Simulation summary

## α-AlF3(01-12) at its sixfold site, ligand transfer F* + TiCl4 → Cl* + TiFCl3, which hands Cl to a top Al atom (originally bonded to 6 F; already with 1 Cl in place of as many F), 1.92 nm² cell
rev-vdW-DF2//r2SCAN+rVV10 results
remark: not checked against measurements
E_ads before reaction (negative = bound): -1.24 eV

## reaction 5 Al(CH3CH(CH2)CH3)3(g) + NiCp2(g) → NiAl3(s) + 2 Al(CH3CH(CH2)CH3)2Cp(g) + 11 CH3C(CH2)CH3(g) + 11/2 H2(g)
optB88-vdW//rev-vdW-DF2 results
remark: this method missed its lab check, putting depositions too far uphill
reaction energy from total electronic energies: 4.80 eV
reaction Gibbs energy at 200 °C with all gaseous species at partial pressures of 1 bar: -5.50 eV
reaction Gibbs energy at 300 °C with all gaseous species at partial pressures of 1 bar: -7.33 eV
reaction Gibbs energy at 400 °C with all gaseous species at partial pressures of 1 bar: -9.16 eV

## Si(100)-(2×1):Cl with one Cl per dimer Si atom, one impact of a neutral 25 eV Xe atom, incident along the normal, on a line that passes 1.91 Å from Si 1.2 Å below the top and 0.14 Å from Si 2.5 Å below the top, slab at 0 K
r2SCAN molecular dynamics results
remark: not checked against measurements; not converged with the k-mesh; a longer run might end differently; one trajectory, not a mean
relaxed depth of the remaining Xe relative to the host's highest atom, positive below: 0.7 Å
distance from the Xe that stays to the nearest Si atom (after relaxing): 2.70 Å
count of broken slab bonds among the remaining atoms after relaxation: 2
number of new bonds in the slab between the atoms that remain, after relaxing: 1

## α-cristobalite-type SiO2(101) with a surface chlorine concentration of 4.9 × 10¹⁸ atoms m⁻², C atom (in CH3; bonded to 3 H, and to Si of the surface) of reacted AlMe2Cl (split into CH3AlCl2 (with Cl from the slab, on Cl) and CH3 (on Si)), coverage 0.61 per nm²
PBEsol ΔSCF on r2SCAN+rVV10 geometries results
remark: its lab check passed, but had no case like this; other products may be lower
binding energy E_b of the carbon 1s level with respect to the vacuum level of the surface without adsorbates (calibrated to one measured line): 289.69 eV

## pristine Ir(111), surface Ir atom (bonded to 9 Ir, and to Cl and Mo of the adsorbate; 0.1 Å above the adsorbate-free surface's top heavy atom) beside the adsorbed product of the step MoCl5 → MoCl4* + Cl*, coverage 0.98 per nm²
r2SCAN+rVV10 results
remark: the product may have lower forms
minimum Ir–Ir bond length: 2.67 Å
length of the longest iridium–iridium bond: 2.84 Å
length of the Ir-Cl bond to the adsorbed species: 2.43 Å
length of the Ir-Mo bond to the adsorbed species: 2.92 Å

## hexagonal osmium (Os) in P63/mmc, free-standing (0001) slab, 0.65 nm thick,, 3 atomic layers, with 7.7 F atoms/nm² adsorbed in an ordered layer on the top face, 300 K, current along [1-100]
PBEsol + non-self-consistent spin-orbit coupling on rescaled r2SCAN geometries results
remark: not checked against measurements
Sharvin conductance per unit width: 9.09 G₀/nm
ballistic conductance per unit area: 1.09 ×10¹⁵ S/m²
ballistic conductance per unit area normalised by its bulk value: 0.999
conductivity relative to bulk at the same constant relaxation time: 0.871
ballistic conductance normalized to the clean-film value in the same crystallographic direction: 0.749

## Al(dmap)Cl2 adsorbed on Al/Cu-terminated η2-CuAl(001) (axes b < c < a), dmap: 1-dimethylamino-2-propoxide
rev-vdW-DF2 results
adsorbate C–O bond length: 1.44 Å
adsorbate Al–N bond length: 2.09 Å
longest C–N bond in the adsorbed species: 1.49 Å
longest Al–Cl bond in the adsorbed species: 2.44 Å

## gas-phase reaction Hf(MeCp)2(CH3)2 + Si(OH)(CH3)(OSiH3)2 → Hf(OSi(CH3)(OSiH3)2)(MeCp)2(CH3) + CH4, second reactant: a molecular model of a silanol beside a methyl; surface modeled: a low-k organosilicate
ωB97M-V//ωB97X-D3(BJ) results
remark: not checked against measurements
enthalpy barrier at 298 K with respect to the free reactants on the singlet potential energy surface: 0.0 kJ/mol

## the aqueous cleavage of the Si-O bond of Si(NH2)2(OH)-OSiH3 (a cluster model of silicon oxynitride) by H3PO4 with H3O⁺, 3 further explicit waters, etchant at 1 mol/L, its parts already together, associative path
LC-ωPBE-D3(BJ)/SMD//B3LYP-D4 results
remark: this method missed its lab check
Gibbs energy of the third reaction intermediate (adduct) minus the summed Gibbs energies of the individual reactants at 25 °C: -26.8 kJ/mol
ΔG_IM4 relative to the sum of the isolated reactants (adduct, T = 25 °C): -90.2 kJ/mol
Gibbs energy of the fifth transition state relative to the separated reactants (Si-O forms, 25 °C): -58.3 kJ/mol
Gibbs free energy at 25 °C of adduct intermediate Int5 referenced to the infinitely separated reactants: -84.7 kJ/mol
free-energy change for forming the sixth intermediate (adduct) from the separated reactants at 25 °C: -83.6 kJ/mol
relative Gibbs energy of adduct IM7 at 25 °C (separated reactants = 0): -68.7 kJ/mol

## zinc oxide (ZnO), pair made of a Cu substitutional on Zn and a Na substitutional on Zn, charge -1, spin 1/2, about Cs symmetry, nucleus: Zn with 4 O at 1.95 to 1.98 Å, 3.25 Å from the atom with the most spin, mean of 2 alike
DD-PBE0 on HSE06 geometries results
remark: the isotropic part lacks core polarization
⁶⁷Zn Fermi contact parameter a: -1.36 MHz
b(⁶⁷Zn) (hyperfine convention A∥ = a + 2b): 0.10 MHz

## a-InGaO (In:Ga = 1:5), O atom (bonded to 1 In and 2 Ga; 3.09 Å from the defect) at an O vacancy (charge 0; the missing O was bonded to 4 Ga; nearest metals Ga at 1.9 Å, Ga at 1.9 Å, Ga at 2.4 Å, Ga at 2.8 Å and Ga at 3.1 Å)
r2SCAN meta-GGA results
remark: not checked against measurements; a learned potential made the glass; includes a lasting rearrangement of the glass; with the core hole its sign may differ
initial-state contribution to the O 1s binding energy shift from the average over O atoms in the defect-free film: -0.40 eV
initial-state contribution to the O 1s binding energy shift, referenced to the same atom with no defect present: -0.05 eV

## amorphous 1:3:6 indium-gallium-zinc oxide, O atom (neighbours Ga at 1.87 Å (which has 4 O), Ga at 1.88 Å (4 O), Zn at 2.00 Å (4 O); 3.69 Å from the defect) at interstitial H (charge -1; as H on metal; nearest metals Zn at 1.7 Å, Ga at 1.9 Å, Ga at 2.8 Å, In at 2.8 Å and Zn at 2.9 Å)
r2SCAN meta-GGA results
remark: not checked against measurements; a learned potential made the glass; usually not the lowest form at this charge; without the cell's charged background, about 0.2 eV higher per unit of positive charge; with the core hole its sign may differ
initial-state contribution to the O 1s binding energy shift from the average over O atoms in the defect-free film: -0.27 eV
initial-state contribution to the O 1s binding energy shift, referenced to the same atom with no defect present: -0.34 eV

## tetragonal hafnium silicate (HfSiO4) in I41/amd, pair made of a F substitutional on O and an Y substitutional on Hf, charge +1, spin 1/2, about Cs symmetry, nucleus: O with 1 Si at 1.63 Å and 2 Hf at 2.13 to 2.25 Å, 2.72 Å from the atom with the most spin, mean of 2 alike
HSE06 hybrid DFT results
smallest-magnitude principal value of the ¹⁷O hyperfine tensor: 2.11 MHz
¹⁷O A-tensor eigenvalue of intermediate magnitude: 2.33 MHz
¹⁷O principal hyperfine coupling constant (largest in magnitude): -18.3 MHz
core-polarisation term of the isotropic ¹⁷O HFCC: 5.56 MHz

## aqueous conversion of [Ge(C2O4)(H2O)] (distorted trigonal pyramidal, singlet, ligand bound by 2 carboxyl O) to [Ge(C2O4)(H2O)2] (seesaw, singlet, ligand bound by 2 carboxyl O), balanced by liquid water; ligand, in any protonation state: oxalate
r2SCAN-D4/SMD//B3LYP-D4 with no outer waters results
remark: not checked against measurements
ΔG° at 25 °C: 4.8 kJ/mol

## a-InGaO (In:Ga = 2:1), Ga atom (bonded to 4 O; 3.71 Å from the defect) at interstitial H (charge -1; as H on metal; nearest metals Ga at 1.6 Å, In at 2.3 Å, In at 2.9 Å, In at 3.5 Å and In at 3.6 Å)
r2SCAN meta-GGA results
remark: not checked against measurements; a learned potential made the glass; usually not the lowest form at this charge; includes a lasting rearrangement of the glass; without the cell's charged background, about 0.2 eV higher per unit of positive charge; with the core hole its sign may differ
initial-state contribution to the Ga 1s binding energy shift from the average over Ga atoms in the defect-free film: -0.29 eV
initial-state contribution to the Ga 1s binding energy shift, referenced to the same atom with no defect present: 0.12 eV

## hexagonal hafnium diboride (HfB2) in P6/mmm, interstitial Cr atom
PBEsol on r2SCAN geometries results
remark: not checked against measurements; may not be converged with the cell's size; it pushes an atom of B off its site
Cr defect formation energy (reference: elemental bulk Cr): 10.21 eV